Calculated properties

At the B2GP-PLYP-D3(BJ)//ωB97X-D3(BJ) level, the electron-impact fragmentation of HONO gas into the cation N(OH)⁺ and the atomic anion O⁻ (parent molecule: nitrous acid) (remark: not checked against measurements) shows a thermochemical threshold energy at 0 K of 13.74 eV.